| Formula | Symmetry | Case | Functional | Remark | Result |
|---|---|---|---|---|---|
| hydroxylated w-ZnO(0001) with a bridging OH coverage of 5.6 nm⁻² | - | surface O atom (bonded to Zn, and to Ga of the adsorbate; accepting an H bond from O; 0.6 Å above the adsorbate-free surface's top heavy atom) beside the adsorbed product of the step O-H* + Ga(NMe2)3 → O-Ga(NMe2)2* + HNMe2, θ = 0.92 nm⁻² | r²SCAN ΔSCF on r²SCAN+rVV10 geometries | its lab check passed, but had no case like this; the slab has an unscreened polarization field; the slab's own field lowers the top's lines by roughly 0.2 eV against the substrate's; the product may have lower forms | BE(O 1s) relative to E_vac of the surface prior to adsorption (single-line experimental calibration) 531.99 eV; O 1s BE shift from the substrate signal -1.29 eV; O 1s initial-state shift vs. the substrate line -1.53 eV |
| aqueous-phase [Ba(C6H4O2)(H2O)6] | - | distorted dodecahedral, singlet, ligand bound by 2 phenolic O; ligand, in any protonation state: catecholate | B3LYP-D4/C-PCM with no outer waters | - | highest harmonic vibrational frequency 3846 cm^-1 |
| a single Nb adatom on Rh(110) | - | - | transition-state theory on PBEsol | the same calculation in r2SCAN+rVV10 missed its lab check on barriers; the adatom is metastable, as it's lower once it enters or rearranges the surface | jump rate per path along the easiest diffusion direction at 25 °C 1.3e+07 s⁻¹; jump rate per path along the easiest diffusion direction at 100 °C 1.4e+08 s⁻¹; jump rate per path along the easiest diffusion direction at 250 °C 2.1e+09 s⁻¹; jump rate per path along the easiest diffusion direction at 400 °C 9.3e+09 s⁻¹ |
| the reaction CCHCHCHCHCC* → CHCHCHC* + CHCC* on Al/Cu-terminated θ-CuAl2(101) | - | - | harmonic transition-state theory on r²SCAN+rVV10//rev-vdW-DF2 | the same calculation in rev-vdW-DF2 missed its lab check on barriers; the surface itself rearranges; the barrier may be far too high, as the path may not begin at the reactant's lowest pose | log10 of the forward rate coefficient in s⁻¹ at 200 °C 0.5; log10 of the forward rate coefficient in s⁻¹ at 300 °C 2.6; log10 of the forward rate coefficient in s⁻¹ at 400 °C 4.1; log10(k_rev/s⁻¹) at 300 °C, per site at unit coverages 3.0 |
| gaseous NbCl5(PMe3) | - | name: pentachloro(trimethylphosphine)niobium | binary-encounter-Bethe (BEB) theory on Hartree-Fock orbitals with an ωB97M-V threshold | not checked against measurements | maximum total ionisation cross section by electron impact 30.3 Å²; electron impact energy at maximum σ_ion 72 eV |
| exchange reaction GaF3(g) + SiH(CH3)3(g) → GaHF2(g) + SiF(CH3)3(g) | - | - | r²SCAN-D4//ωB97X-D3(BJ) | not checked against measurements | ΔH of reaction at 298 K -102.2 kJ/mol |
| isolated slab with 6 metal-atom layers built from bulk antipolar Pbca ZrO2 in the (001) orientation | - | indexed with a = 10.1 Å, b = 5.3 Å, c = 5.1 Å, no adsorbates, Sr-doped in the second cation layer, 1 Sr on Zr sites and 1 O vacancy per 53 Å² cell | one-shot HSE06 on r²SCAN+rVV10 orbitals and geometries | the same calculation in r2SCAN+rVV10 missed its lab check; includes a lasting rearrangement of the host; the doped film is only metastable with the dopants in the middle; includes a rearrangement of a face with the dopants in the middle | E_seg (vs. film center, < 0 favorable) -1.227 eV per Sr |
| bond scission in TaCl5* yielding TaCl4* + Cl* on Al-terminated Al3Ta(110) after adsorption of an additional 17.2 Al atoms nm⁻² | - | supercell area of 1.4 nm² | r²SCAN+rVV10//rev-vdW-DF2 | the same calculation in rev-vdW-DF2 missed its lab check on clean surfaces' barriers; no saddle was found on the path | highest energy on the proposed pathway, relative to the vapour-phase reactant -0.93 eV; shift in the gas-referenced energy maximum of the proposed path relative to the clean surface 1.28 eV |
| SiH2Cl2* dissociation into SiH2Cl* and Cl* on Si-terminated Mo3Si(110) with 5.9 preadsorbed I atoms per nm² | - | supercell area of 1.35 nm² | RPBE//rev-vdW-DF2 | an adsorbed state may be short-lived; the saddle has no imaginary mode on a rigid slab; the layer rearranges into a higher form than its reference, and a lower one may exist; DFT didn't follow the whole path; the reactant is unbound in this method, so this means little | activation barrier relative to the adsorbed reactant 2.96 eV |
| reaction Ti(N(CH3)2)2Cl2* + H* → Ti(N(CH3)2)Cl2* + HN(CH3)2* on Al-terminated Al3Ti(110) precovered with 17.1 H per nm² | - | supercell area of 1.4 nm² | RPBE//rev-vdW-DF2 | the surface itself rearranges; the layer rearranges into a higher form than its reference, and a lower one may exist; the search may have missed a lower arrangement of the layer | transition-state energy relative to that on the clean surface, both referenced to the gas phase 1.43 eV |
| interstitial H near the interface of SiO2 on the polar faces of 4H-SiC (model 3) | - | 2.0 Å into the amorphous SiO2 from interface 2, the C face, (000-1), of 4H-SiC against SiO2, bonded to 1 C at charge +1, bonded to 1 C at charge -1 | HISS | one site in one model; shallow levels aren't counted; includes a wider rearrangement of the stack; its depth differs with its charge | stable charge state in the p-type limit (EF at the top of the 4H-SiC valence band) 1 e; q(EF = EC), 4H-SiC -1 e |
| corundum (Al2O3) | - | Al-site Zn adjacent to Al-site Y, charge +2, spin 3/2, about C1 symmetry, nucleus: Zn with 4 O at 1.88 to 2.05 Å, part of the defect, 2.49 Å from the atom with the most spin | PBEsol on HSE06 geometries | the ground state is unsure | zinc-67 nuclear quadrupole coupling constant (NQCC) 30.4 MHz; integrated spin magnetization in the atom's Voronoi volume 0.065 electrons |
| bare (100) face of MgO | - | Cl atom (bonded to Si, and to Mg of the surface; Cl-Si 2.11 Å, Cl-surface Mg 2.75 Å) of intact adsorbed SiHCl3, θ = 0.71 nm⁻² | HSE06 ΔSCF on r²SCAN+rVV10 geometries | its lab check passed, but had no case like this; a bond of the surface opens | BE(Cl 2p3/2) relative to E_vac of the surface prior to adsorption (single-line experimental calibration) 204.15 eV |
| bare (-111) surface of monoclinic HfO2 | - | surface O atom (bonded to 3 Hf, and to Ta of the adsorbate; 0.3 Å below the adsorbate-free surface's top heavy atom) beside the adsorbed product of the step Ta(NMe2)5 → Ta(NMe2)4* + NMe2*, θ = 0.76 nm⁻² | r²SCAN ΔSCF on r²SCAN+rVV10 geometries | its lab check passed, but had no case like this; the product may have lower forms | BE(O 1s) relative to E_vac of the surface prior to adsorption (single-line experimental calibration) 535.68 eV; O 1s BE shift from the substrate signal 0.20 eV; O 1s initial-state shift vs. the substrate line 0.36 eV; O 1s XPS shift due to final-state effects, measured from the substrate's own peak -0.16 eV |
| V2AlC | P6_3/mmc | Sc diffusion by exchange with a vacancy, replacing aluminum, with an aluminum-site vacancy as its partner | optB86b-vdW on r²SCAN geometries | the same calculation in r2SCAN missed its lab check; an upper bound; diffusion in real samples may be far faster | Q with thermal equilibrium vacancies (relative to bulk Al) 3.72 eV |
| reaction Ti(N(CH3)2)3(Cp)* → Ti(CH3NCH2)(N(CH3)2)2(Cp)* + H* on Si-terminated C54-TiSi2(111) precovered with 3.3 N(CH3)2 per nm² | - | supercell area of 1.82 nm² | harmonic transition-state theory on rev-vdW-DF2 | this method missed its lab check on clean surfaces' barriers; the surface itself rearranges; may be too fast, as any rise to the separated fragments isn't counted | log10 of the forward rate coefficient in s⁻¹ at 200 °C -1.7; log10 of the forward rate coefficient in s⁻¹ at 300 °C 0.8; log10 of the forward rate coefficient in s⁻¹ at 400 °C 2.5; log10 of the reactive uptake coefficient at 300 °C, excluding site blocking by the layer -12.0 |